{"compound": "(2×2) phase of fcc-site O on Ir(111) at 1/4 ML coverage", "system": "surface Ir atom (bonded to 9 Ir, and to N of the adsorbate; 1.2 Å below the adsorbate-free surface's top heavy atom) beside intact adsorbed benzotriazole, surface coverage 0.98 nm⁻²", "method": "PBEsol ΔSCF on r²SCAN+rVV10 geometries", "remark": "its lab check passed, but had no case like this", "Ir 4f7/2 core-electron binding energy (CEBE) from EF on a scale anchored to one measured line [eV]": 60.63, "Ir 4f7/2 BE shift from the substrate signal [eV]": -0.17}
{"compound": "gas-phase dissociative electron attachment e⁻ + SeCl(OEt) → SeCl⁻ + OEt", "method": "r²SCAN-D4//ωB97X-D3(BJ)", "remark": "not checked against measurements; a structure keeps a stray imaginary mode", "thermochemical threshold at 0 K [eV]": -0.16}
{"compound": "amorphous oxide of In and Ga in the atomic ratio 1:5", "system": "Ga atom (bonded to 5 O; 3.57 Å from the defect) at interstitial H (charge -1; as a hydroxyl; nearest metals Ga at 2.5 Å, In at 2.6 Å, Ga at 2.7 Å, Ga at 3.0 Å and Ga at 3.1 Å)", "method": "LAK on r²SCAN geometries", "remark": "such values missed their lab check; a learned potential made the glass; metals trap two of the electrons, and in HSE06 such forms are almost never as stable as charge +1", "nuclear quadrupole coupling constant C_Q of ⁷¹Ga [MHz]": -17.8}
{"compound": "NH2/NH3-terminated AlN(0001), with NH2 on 3/4 and NH3 on 1/4 of the topmost Al atoms", "system": "MoF6 adsorbed, in-plane cell area 1.00 nm²", "method": "r²SCAN+rVV10", "remark": "includes a surface proton's move; the polar slab has an unscreened field", "adsorption-induced change in cell dipole moment, positive with the positive end outward [e Å]": -1.80, "zero-point correction to the adsorption energy, ΔE_ZPE [eV]": 0.14, "molar entropy of adsorption (harmonic) at 250 °C and 1 bar [J/(mol K)]": -217}
{"compound": "ZnGaInO4", "space_group": "P2/m, no. 10", "system": "Ga-site Au (AuGa), ordered cations, spin moment of 1 μB in the +1 charge state and 0 μB in the 0 charge state", "method": "HSE06 + one-dimensional multiphonon theory", "remark": "other routes probably dominate; such values missed their lab check badly, and real capture can be far faster", "σn(T = 300 K) for direct multiphonon capture of an electron at a defect of charge +1 [cm²]": 1.4e-21, "σn(T = 150 K) for direct multiphonon capture of an electron at a defect of charge +1 [cm²]": 1.3e-22, "σn(T = 450 K) for direct multiphonon capture of an electron at a defect of charge +1 [cm²]": 1.3e-20, "direct multiphonon rate coefficient for electron capture at room temperature into the defect with initial charge q = +1 [cm³/s]": 3.2e-14, "activation energy of the electron capture cross-section near 300 K, charge state +1 [eV]": 0.13, "direct nonradiative multiphonon hole capture cross section at room temperature, initial charge state 0 [cm²]": 4.5e-18}
{"compound": "amorphous In-Ga-Zn oxide (In:Ga:Zn = 10:1:1)", "system": "In atom (bonded to 4 O and 1 H; to 5 O without the defect; 2.25 Å from the defect) at an O vacancy holding one H (charge +1; as H on metal; the missing O was bonded to 3 In; nearest metals In at 2.1 Å, In at 2.3 Å, In at 2.4 Å, In at 2.9 Å and Zn at 3.2 Å)", "method": "r²SCAN", "remark": "such values missed their lab check, which had only other elements; a learned potential made the glass", "indium-115 quadrupolar coupling C_Q [MHz]": 213, "EFG asymmetry parameter η": 0.87}
{"compound": "the gas-phase reaction Sn(tBu)(NMe2)3 + H2O → Sn(tBu)(NMe2)2(OH) + HNMe2", "method": "CCSD(T)//PBE0-D3(BJ)", "remark": "not checked against measurements", "enthalpy of reaction at 298 K [kJ mol⁻¹]": -27.5}
{"compound": "aqueous conversion of [Fe(C2H4O7P2)(H2O)4]²⁻ (octahedral, quintet, ligand bound by 2 phosphoryl O, protonated at alcohol O) to [Fe(C2H5O7P2)(OH)(H2O)2]²⁻ (trigonal bipyramidal, quintet, ligand bound by 2 phosphoryl O, protonated at alcohol O and phosphoryl O)", "system": "balanced by liquid water; ligand, in any protonation state: 1-hydroxyethane-1,1-diphosphonate", "method": "LC-ωPBE-D3(BJ)/SMD//B3LYP-D4 with no outer waters", "remark": "not checked against measurements", "standard free energy change ΔG° at 25 °C [kJ mol⁻¹]": 2.1}
{"compound": "substrate-free ZrO2 film 6 cation layers thick, cut parallel to the (110) plane of the tetragonal P42/nmc crystal", "system": "clean surfaces, (1×2) surface unit cell, relaxed under symmetry constraints, indices of the 3.6 × 3.6 × 5.2 Å bulk cell", "method": "r²SCAN+rVV10", "remark": "not checked against measurements", "polymorph energy of the bulk from which the slab was cut, measured from the monoclinic (P21/c) bulk [meV per cation]": 60.9}
{"compound": "the gas-phase dissociation WO2Cl2⁺ → WOCl2⁺ + O", "method": "ωB97M-V//ωB97X-D3(BJ)", "remark": "not checked against measurements", "fragmentation energy at 0 K [eV]": 4.16}
{"compound": "decomposition of surface-bound CCHCHC to 2 surface-bound CHC fragments on nitrogen/titanium-terminated TiN(100)", "method": "r²SCAN+rVV10//rev-vdW-DF2", "remark": "the same calculation in rev-vdW-DF2 missed its lab check; a much lower path may exist", "reaction barrier measured from the adsorbed reactant [eV]": 1.99}
{"compound": "amorphous carbon-doped silicon oxide (SiCOH) with a methyl/Si molar ratio of one third (represented by Si30C10O55H30)", "system": "one CH4 molecule, closest guest–host pair H···H at 2.01 Å, in one cell's bottleneck centred 1.27 Å from the nearest atom of the glass without the guest", "method": "r²SCAN+rVV10", "remark": "the glass is a bond-switching model", "hop length d over the migration barrier [Å]": 3.0, "maximum net displacement of a glass atom in the jump over the barrier [Å]": 1.6, "migration energy Em for that individual jump from its shallower side, computed with coarser settings [eV]": 0.21, "diffusion barrier of that individual hop from its more stable site, with coarser settings [eV]": 0.49}
{"compound": "hydrogen occupying interstitial sites at the (110) twin boundary of MnP-structured NiSi", "system": "1.47 at/nm² of solute", "method": "PBEsol", "remark": "not checked against measurements", "segregation energy from the same sort of site in bulk NiSi (negative if bound) at the most stable site [eV]": -0.05}
{"compound": "3C-SiC", "space_group": "F-43m", "system": "Au on C's site", "method": "HSE06", "zero-phonon line energy E_ZPL for capture of a hole by the defect with charge +2 [eV]": 1.26, "Franck–Condon shift for hole capture at charge +2 [eV]": 0.30, "average phonon energy ⟨ħω⟩ for hole trapping at a defect of charge +2 [meV]": 73, "classical nonradiative hole-trapping barrier (defect charge +2 before capture) [eV]": 0.76, "peak emission energy Eem for hole capture at charge +2 (if radiative) [eV]": 0.96, "emission FWHM at room temperature for hole capture in charge state +2 [eV]": 0.37}
{"compound": "atomic sulfur adsorbed on suspended monolayer 2H-WS2 subjected to 4% equibiaxial tension", "method": "dielectric-dependent range-separated hybrid r²SCAN", "q at EF = E_VBM + Eg/2 [e]": 0.00, "single stable charge state [e]": 0.00}
{"compound": "amorphous ZrO2 on amorphous Al2O3", "system": "Zr atom (bonded to 5 O at 1.99 to 2.32 Å; 2.3 Å from the defect's centre; 2.0 Å into the amorphous ZrO2 from the interface) at an O vacancy (charge +2; 3.1 Å into the amorphous ZrO2 from the interface) in a stack", "method": "HSE06 ΔSCF", "remark": "atoms' shifts narrowly missed their lab check; one small model of the interface; includes a wider rearrangement of the stack", "change in the same atom's Zr 3d binding energy on introducing the defect [eV]": 0.79}
{"compound": "pristine molybdenum (110) substrate", "system": "intact adsorbed PH3, surface coverage 0.89 nm⁻²", "method": "r²SCAN on r²SCAN+rVV10 geometries", "remark": "at best metastable, as a reacted form is lower", "work function of the adsorbate-covered surface [eV]": 4.39}
{"compound": "gaseous C2HCl3", "system": "name: trichloroethylene", "method": "CCSD(T)//ωB97X-D3(BJ)", "vertical IP [eV]": 9.71, "adiabatic ionization potential [eV]": 9.43, "adiabatic electron affinity EA_ad [eV]": 0.43}
{"compound": "aqueous [Fe(C3H6NO3)(H2O)4]²⁺", "system": "octahedral, sextet, ligand bound by 1 alcohol O and 1 carboxyl O, protonated at amine N; ligand, in any protonation state: L-serinate", "method": "ωB97M-V/SMD//B3LYP-D4 with no outer waters", "Fe charge in Knizia's intrinsic atomic orbital scheme [e]": 1.88, "intrinsic atomic orbital charge on the L-serinate ligand [e]": -0.33, "mean IAO partial charge on the H₂O ligands [e]": 0.11, "highest IAO charge on any H atom [e]": 0.445, "spin population at the Fe center": 4.28}
{"compound": "oxygen vacancy in amorphous In–Ga–Zn–O (In:Ga:Zn = 3:1:2)", "system": "sample #6, 168 atoms", "method": "HSE06 (relaxed in HSE06)", "remark": "a learned potential made the glass; not checked against measurements; corrected for the glass's own relaxation; a lower path may be missing", "migration energy for long-range transport measured from the global-minimum site, charge state +2 [eV]": 1.44}
{"compound": "oxygen vacancy in amorphous In–Ga–Zn–O (In:Ga:Zn = 2:3:1)", "method": "HSE06 (relaxed in HSE06)", "remark": "a learned potential made the glass; not checked against measurements", "σ of the lowest one-hop vacancy barrier over sites, charge +2 [eV]": 0.48}
{"compound": "Ni", "space_group": "Fm-3m, no. 225", "system": "F trapped at a vacancy, ferromagnetic state, 9-fold Ni-coordinated F, including the cost of creating the vacancy, HF as F source and H2 as by-product", "method": "RPBE", "remark": "not checked against measurements", "solution energy without ZPE correction [eV]": 3.30, "solution energy E_sol including zero-point energy [eV]": 3.21}
{"compound": "polar orthorhombic (Pca21) ZrO2 with Y on 6.25% of the cation sites, Ge on 3.12% of the cation sites and compensating vacancies on 1.56% of the O sites", "system": "stress-free, one quasi-random Zr29Y2GeO63 cell", "method": "r²SCAN+rVV10", "unit-cell volume per cation site [Å^3]": 34.16, "⟨δ_polar⟩ of the anions from fluorite sites [Å]": 0.245}
{"compound": "model 3 of the SiO2/Si(001) interface", "system": "Si atom (bonded to 4 Si at 2.34 to 2.35 Å; 2.6 Å from the defect's centre; 8.8 Å into the Si from the interface) at interstitial H (charge -1; 8.9 Å into the Si from the interface) in a stack", "method": "HSE06 ΔSCF", "remark": "atoms' shifts narrowly missed their lab check; one small model of the interface; the frozen core made Si's shifts 12% too large in test molecules", "change in the same atom's Si 2p binding energy on introducing the defect [eV]": -0.62}